Compound	Symmetry	System	Functional	Remark	Result
ZnSc<sub>2</sub>GeO<sub>6</sub>	R3, #146	-	DFT (r2SCAN)	-	1D u<sub>rms</sub>(Zn) at 298 K 0.088 angstrom; 1D u<sub>rms</sub>(Sc) at 298 K 0.067 angstrom; 1D u<sub>rms</sub>(Ge) at 298 K 0.061 angstrom; 1D u<sub>rms</sub>(O) at 298 K 0.074 angstrom
VRhPt2	Amm2	-	r2SCAN + spin-orbit coupling	-	Rh orbital magnetic moment (spin quantization axis along a) 0.026 μ_B; local orbital moment on Rh for spin quantisation along the c axis 0.017 μ_B
MgBeTe<sub>2</sub>	Pmn2<sub>1</sub>, #31	-	r2SCAN+rVV10	-	1D u<sub>rms</sub>(Mg) at 0 K 0.061 angstrom; 1D u<sub>rms</sub>(Be) at 0 K 0.073 angstrom; 1D u<sub>rms</sub>(Te) at 0 K 0.041 angstrom
BaAu<sub>4</sub>Al<sub>4</sub>	P4<sub>2</sub>/nmc, #137	-	DFT (r2SCAN)	-	magnitude of the Au quadrupole coupling constant 221 MHz; Au NQR frequency ν<sub>NQR</sub> (highest line) 111 MHz
AuSb2	Pa-3	197Au Mössbauer spectrum	DFT (r2SCAN)	-	quadrupolar splitting for Au -0.14 mm/s; EFG tensor eigenvalue V<sub>zz</sub> for Au -1.28 ×10²¹ V/m²; Au quadrupolar asymmetry parameter η<sub>Q</sub> 0.00
Sm<sub>2</sub>Pd<sub>2</sub>Cd	P4/mbm, #127	-	DFT (r2SCAN)	-	formation energy relative to the convex hull 0.0 meV per atom
trigonal LaSc<sub>3</sub>(BO<sub>3</sub>)<sub>4</sub>	-	conduction electrons	HSE06 + spin-orbit coupling	The electrons are so heavy that they may hop rather than move in bands, which the calculation assumes	thermopower at 300 K for a doping level of 1e+18 cm⁻³ -773 uV/K; thermopower at 300 K for a doping level of 1e+19 cm⁻³ -574 uV/K; thermopower at 300 K for a doping level of 1e+20 cm⁻³ -377 uV/K; thermopower at 300 K for a doping level of 1e+21 cm⁻³ -182 uV/K
LaRhHg	Cmcm, #63	-	DFT (r2SCAN)	-	La quadrupolar asymmetry parameter η<sub>Q</sub> 0.66; La NQR frequency ν<sub>NQR</sub> (highest line) 4.00 MHz
CuAuIn2Se4	I-42m	-	r2SCAN+rVV10	-	magnitude of the Au quadrupole coupling constant 17.1 MHz; Au NQR frequency ν<sub>NQR</sub> (highest line) 8.54 MHz
Fe<sub>5</sub>Si<sub>3</sub> on ZnO(0001)	-	-	DFT (r2SCAN)	-	specific interfacial energy 1.35 J/m2
BaAg<sub>2</sub>CrSe<sub>4</sub>	I222, #23	-	r2SCAN + spin-orbit coupling	-	magnetocrystalline anisotropy constant 0.13 MJ/m³; magnetic anisotropy energy (MAE) 0.17 meV per magnetic atom
Mg<sub>2</sub>CrIr<sub>5</sub>B<sub>2</sub>	P4/mbm, #127	-	DFT (r2SCAN)	-	Mg quadrupolar asymmetry parameter η<sub>Q</sub> 0.16
Ba<sub>2</sub>FeRuO<sub>6</sub>	Fm-3m, #225	-	r2SCAN + spin-orbit coupling	-	Fe orbital moment for magnetization along [1 1 −1] 0.023 μ_B; Ru orbital moment for magnetization along [1 1 −1] -0.012 μ_B; Fe orbital moment for magnetization along [1 −1 0] 0.022 μ_B; Ru orbital moment for magnetization along [1 −1 0] -0.013 μ_B
C2/c Ba2ZnO3(010) on R3m GeTe(11-20)	-	-	r2SCAN+rVV10 with HSE06 band edges	this method missed its lab check	valence band lineup (Ba<sub>2</sub>ZnO<sub>3</sub> measured from GeTe) -0.29 eV
C6H4Cl2N2NiO	P2/c	at 300 K	r2SCAN+rVV10	-	κ<sub>ph</sub> 2.3 W m⁻¹ K⁻¹; monoisotopic lattice thermal conductivity 2.3 W m⁻¹ K⁻¹; κ<sub>lat</sub> (grain size 100 nm) 1.9 W m⁻¹ K⁻¹; lattice thermal diffusivity 1.3 mm²/s; mode-heat-capacity-weighted average anharmonic linewidth as a percentage of frequency 1.3
ZrAuSn2	P4/mmm	-	DFT (r2SCAN)	-	magnitude of the Au quadrupole coupling constant 183 MHz; Au NQR frequency ν<sub>NQR</sub> (highest line) 91.5 MHz